First-principles data

Within PET-OMat-S (machine-learned potential), Fe2CoNi(110) (P4/mmm, No. 123) (thickness t = 6.0 Å) is found to have a surface formation energy of 2.05 J/m2.
Neutral Ge on the W site (next to 2 Ge and 8 Si) in W3Ge2Si4 (Fmm2, No. 42) (pure-element reservoirs, 27-atom supercell) was studied in PET-OMAD-S (machine-learned potential), where its E_form equals 4.08 eV.
Within PBE, Ni2Ga3 (P-3m1, No. 164) is found to have a unit cell dimension a of 4.076 Å, a lattice constant c of 4.920 Å, a volumetric mass density of 7.660 g/cc, a mean nearest-neighbour distance of 2.452 Å and a shortest interatomic distance d_min of 2.452 Å. When Ni2Ga3 (P-3m1) is measured, a = 4.054, c = 4.882 Å (β', trigonal or hexagonal).
Within PBE, a neutral Ca-on-Cs antisite in cubic perovskite CsCaF3 (Pm-3m) (35-atom cell, from the pure elements) is found to have an E_form of 1.45 eV.
Within LDA, NaC(110) (I4_1/acd, No. 142) (thickness t = 11.9 Å) is found to have a theoretical energy band gap of 3.18 eV.
A freestanding sheet of Bi6Te5SSe3 was studied in PBEsol (remark: doubtful: the cell and its end members may not have kept one structure), where its mixing energy relative to isostructural Bi2Te2Se and Bi2S2Se sheets equals 11.93 meV/atom.
Within PBEsol, ordered Sc0.25In0.25Ga0.5BN2 (C2, No. 5) is found to have a ΔH_mix relative to InGaB2N4 (I-4) and ScGaB2N4 (I-4) of 5.030 meV/atom.
B3Al2As5(100) (C2, No. 5) (thickness t = 16.5 Å) was studied in PBEsol, where its theoretical E_g^dir equals 0.919 eV.
Within PBE, the (10-10) surface of LuTe (P63/mmc) (10.4 Å film) is found to have a density of states N(E) averaged over approximately E_F ± 0.2 eV of 0.550 states/eV per atom.
rock-salt LuBi was studied in optB86b-vdW, where its density of states N(E) averaged over approximately E_F ± 0.2 eV equals 0.149 states/eV per atom.
Within LDA, the (010) surface of HfTa3 (Cmmm) (9.5 Å film) is found to have an E_vac − E_F of 4.64 eV.
Within WC, α-quartz GeO2(0001) (P3_221, No. 154) (thickness t = 9.5 Å) is found to have an E_vac − E_VBM of 8.21 eV.
Within PBE, BaSr3Sn4O12 (P-42m) (remark: doubtful: the cell and its end members may not have kept one structure) is found to have a ΔH_mix relative to SrSnO3 (I4/mcm) and BaSnO3 (I4/mcm) of 5.347 meV/atom.
Within MACE-MPA-0 (machine-learned potential), MoSiC2(11-20) (P3m1, No. 156) (thickness t = 6.2 Å) is found to have a surface formation energy of 2.07 J/m2.
The (010) surface of CuAl2 (Cmmm) (11.6 Å film) was studied in PBEsol, where its mean nearest-neighbour distance equals 2.634 Å, its height difference between the highest and lowest nuclei in the film equals 10.09 Å and its shortest interatomic distance d_min equals 2.564 Å.
Within PBEsol, P substituting for O (site 2 of 3) in Cs3AlO3 (P21/c) (1 in 12) is found to have a net spin magnetization integrated over the cell of 1.001 Bohr magnetons and a largest on-site spin moment of 0.304 Bohr magnetons.